First-principles data

| Crystal | System | Method | Remark | Result |
|---|---|---|---|---|
| a-InGaZnO₄ model prepared by cooling at 270 K/ps | O atom (neighbours In at 2.03 Å (which has 5 O), In at 2.15 Å (5 O), In at 2.28 Å (6 O)), quenched, defect-free, sample ID 8, 1 eV broadening applied, energy calibrant: measured ZnO peak | r2SCAN with half a core hole | such values missed their lab check; a learned potential made the glass | rising-edge energy at 0.25 Mb in the O K-edge absorption spectrum 530.76 eV; spectral centroid Ec of the oxygen K-edge absorption in the range 528 to 548 eV 538.28 eV; location of the 1st of 3 maxima in the O K-edge absorption cross-section 533.1 eV; O K-edge XAS peak position (peak 2 of 3) 537.6 eV; photon energy at the 3rd of 3 O K-edge absorption maxima 545.6 eV |
| amorphous In-Zn oxide (In:Zn = 1:2) | O atom (neighbours Zn at 2.02 Å (which has 4 O), In at 2.14 Å (6 O), In at 2.18 Å (6 O)), defect-free, quenched sample 5, 1 eV broadening, energy scale calibrated to ZnO's measured peak | LAK with a full core hole on r2SCAN geometries | such values missed their lab check; a learned potential made the glass | rising-edge energy at 0.25 Mb in the O K-edge absorption spectrum 530.97 eV; spectral centroid Ec of the oxygen K-edge absorption in the range 528 to 548 eV 538.18 eV; location of the 1st of 4 maxima in the O K-edge absorption cross-section 532.8 eV; O K-edge XAS peak position (peak 2 of 4) 538.5 eV; photon energy at the 3rd of 4 O K-edge absorption maxima 541.9 eV; O K-edge NEXAFS peak position (4th of 4) 546.7 eV |
| amorphous In-Zn oxide (In:Zn = 2:1) | O atom (neighbours Zn at 1.94 Å (which has 4 O), In at 2.17 Å (5 O), In at 2.28 Å (5 O), In at 2.33 Å (5 O)), defect-free, quenched sample 3, 1 eV broadening, energy scale calibrated to ZnO's measured peak | LAK with a full core hole on r2SCAN geometries | such values missed their lab check; a learned potential made the glass | rising-edge energy at 0.25 Mb in the O K-edge absorption spectrum 531.38 eV; spectral centroid Ec of the oxygen K-edge absorption in the range 528 to 548 eV 538.39 eV; location of the 1st of 4 maxima in the O K-edge absorption cross-section 533.2 eV; O K-edge XAS peak position (peak 2 of 4) 537.1 eV; photon energy at the 3rd of 4 O K-edge absorption maxima 540.0 eV; O K-edge NEXAFS peak position (4th of 4) 542.7 eV |
| amorphous In-Zn-O with In:Zn = 1:3 | O atom (neighbours Zn at 1.95 Å (which has 4 O), Zn at 1.97 Å (4 O), Zn at 2.01 Å (4 O), In at 2.28 Å (5 O)), quenched, defect-free, sample ID 5, 1 eV broadening applied, energy calibrant: measured ZnO peak | r2SCAN with half a core hole | such values missed their lab check; a learned potential made the glass | rising-edge energy at 0.25 Mb in the O K-edge absorption spectrum 531.62 eV; spectral centroid Ec of the oxygen K-edge absorption in the range 528 to 548 eV 538.57 eV; location of the 1st of 3 maxima in the O K-edge absorption cross-section 534.1 eV; O K-edge XAS peak position (peak 2 of 3) 536.2 eV; photon energy at the 3rd of 3 O K-edge absorption maxima 539.2 eV |
| amorphous Ga-Zn-O with Ga:Zn = 1:5 | O atom (neighbours Zn at 1.84 Å (which has 3 O), Zn at 1.89 Å (4 O), Zn at 1.94 Å (4 O); 2.89 Å from the defect) at an O vacancy (charge 0; the missing O was bonded to 1 Ga and 2 Zn; nearest metals Ga at 1.6 Å, Zn at 1.7 Å, Zn at 2.4 Å, Zn at 2.8 Å and Zn at 2.8 Å), broadened by 1 eV, energy scale aligned to the experimental peak of ZnO | r2SCAN with a full core hole | such values missed their lab check; a learned potential made the glass | rising-edge energy at 0.25 Mb in the O K-edge absorption spectrum 531.23 eV; spectral centroid Ec of the oxygen K-edge absorption in the range 528 to 548 eV 538.54 eV; location of the 1st of 2 maxima in the O K-edge absorption cross-section 533.6 eV; O K-edge XAS peak position (peak 2 of 2) 536.6 eV |
| amorphous oxide with a metal composition of In:Ga:Zn = 1:2:1 | O atom (neighbours Ga at 1.84 Å (which has 4 O), In at 2.02 Å (4 O), In at 2.32 Å (6 O)), quenched, defect-free, sample ID 6, 1 eV broadening applied, energy calibrant: measured ZnO peak | LAK with a full core hole on r2SCAN geometries | such values missed their lab check; a learned potential made the glass | rising-edge energy at 0.25 Mb in the O K-edge absorption spectrum 531.48 eV; spectral centroid Ec of the oxygen K-edge absorption in the range 528 to 548 eV 538.48 eV; location of the 1st of 4 maxima in the O K-edge absorption cross-section 532.9 eV; O K-edge XAS peak position (peak 2 of 4) 535.6 eV; photon energy at the 3rd of 4 O K-edge absorption maxima 537.5 eV; O K-edge NEXAFS peak position (4th of 4) 540.9 eV |
| amorphous In-Zn oxide (In:Zn = 1:5) | O atom (neighbours Zn at 2.00 Å (which has 5 O), Zn at 2.02 Å (5 O), Zn at 2.06 Å (4 O), Zn at 2.17 Å (5 O), In at 2.17 Å (6 O)), defect-free, quenched sample 3, 1 eV broadening, energy scale calibrated to ZnO's measured peak | r2SCAN with a full core hole | such values missed their lab check; a learned potential made the glass | rising-edge energy at 0.25 Mb in the O K-edge absorption spectrum 532.07 eV; spectral centroid Ec of the oxygen K-edge absorption in the range 528 to 548 eV 538.83 eV; location of the 1st of 2 maxima in the O K-edge absorption cross-section 533.9 eV; O K-edge XAS peak position (peak 2 of 2) 539.3 eV |
| amorphous Ga-Zn-O with Ga:Zn = 5:1 | O atom (neighbours Ga at 1.77 Å (which has 4 O), Ga at 1.79 Å (5 O)), quenched, defect-free, sample ID 1, 1 eV broadening applied, energy calibrant: measured ZnO peak | r2SCAN with a full core hole | such values missed their lab check; a learned potential made the glass | rising-edge energy at 0.25 Mb in the O K-edge absorption spectrum 531.66 eV; spectral centroid Ec of the oxygen K-edge absorption in the range 528 to 548 eV 538.58 eV; location of the 1st of 2 maxima in the O K-edge absorption cross-section 533.9 eV; O K-edge XAS peak position (peak 2 of 2) 537.3 eV |